Calculated properties

compound, system, method, remark, result
Sc-doped α-PbO2-type TiO2 (2 Sc_Ti + 1 V_O per 12 f.u.), "most stable configuration found, fully relaxed cell, P1 symmetry", r2SCAN+rVV10, not checked against measurements; the α-PbO2-type cell's phonons weren't tested, ⟨Ti–X⟩ bond length 1.923 Å; effective number of neighbours coordinating titanium 5.2; ⟨Sc–X⟩ bond length 2.099 Å; effective number of neighbours coordinating scandium 5.8
rutile TiO2/SnO2 (001) superlattice, "7 and 1 cation planes in turn, stress-free, space group Pmna", r2SCAN+rVV10, not checked against measurements, ⟨Ti–X⟩ bond length 1.954 Å; shortest Ti bond length 1.899 Å; effective number of neighbours coordinating titanium 5.9; maximum deviation of titanium from its ideal crystallographic position 0.11 Å; ⟨Sn–X⟩ bond length 2.047 Å; shortest Sn bond length 2.037 Å
brookite TiO2 with 2 Bi for Ti and 1 O vacancy in 16 formula units, "lowest arrangement found, stress-free, space group P1", r2SCAN+rVV10, not checked against measurements; the brookite cell's phonons weren't tested, ⟨Ti–X⟩ bond length 1.941 Å; effective number of neighbours coordinating titanium 5.6; ⟨Bi–X⟩ bond length 2.206 Å; effective number of neighbours coordinating bismuth 4.8
anatase phase of TiO2, "(001) epilayer with +2% biaxial strain, sp. gr. I41/amd", r2SCAN+rVV10, not checked against measurements, ⟨Ti–X⟩ bond length 1.959 Å; shortest Ti bond length 1.958 Å; effective number of neighbours coordinating titanium 6; maximum deviation of titanium from its ideal crystallographic position 0.00 Å; maximum deviation of oxygen from its ideal crystallographic position 0.03 Å
α-PbO2 form of TiO2 co-doped on the Ti sublattice with 2 La and 1 Mo per 8 formula units, "most stable configuration found, fully relaxed cell, P1 symmetry", r2SCAN+rVV10, not checked against measurements; the α-PbO2-type cell is partly reconstructed; the α-PbO2-type cell's phonons weren't tested, ⟨Ti–X⟩ bond length 1.925 Å; effective number of neighbours coordinating titanium 5; ⟨Mo–X⟩ bond length 1.869 Å; effective number of neighbours coordinating molybdenum 4.9; ⟨La–X⟩ bond length 2.461 Å; effective number of neighbours coordinating lanthanum 7.6
8-formula-unit anatase TiO2 supercell with 1 Te substituted for Ti, "stress-free, space group Cm", r2SCAN+rVV10, not checked against measurements, ⟨Ti–X⟩ bond length 1.944 Å; effective number of neighbours coordinating titanium 5.7; ⟨Te–X⟩ bond length 2.044 Å; effective number of neighbours coordinating tellurium 5
rutile TiO2 with 1 Y for Ti and 1 interstitial Li in 8 formula units, "lowest arrangement found, stress-free, space group P1", r2SCAN+rVV10, not checked against measurements, ⟨Ti–X⟩ bond length 1.927 Å; shortest Ti bond length 1.782 Å; effective number of neighbours coordinating titanium 5.2; maximum deviation of titanium from its ideal crystallographic position 0.40 Å; ⟨Y–X⟩ bond length 2.225 Å; shortest Y bond length 2.193 Å
anatase TiO2 supercell of 8 formula units with 1 Ti replaced by Ca and 1 O vacancy, "energetically most favorable arrangement found, stress-free monoclinic cell (Cm)", r2SCAN+rVV10, not checked against measurements; the anatase cell is probably only metastable, ⟨Ti–X⟩ bond length 1.919 Å; effective number of neighbours coordinating titanium 5.4; ⟨Ca–X⟩ bond length 2.270 Å; effective number of neighbours coordinating calcium 5.2